When MoCrO6 [Pm] is calculated with PBE+D3(BJ), the mean distance from the Mo site to its 4 nearest neighbours is 1.795 Å.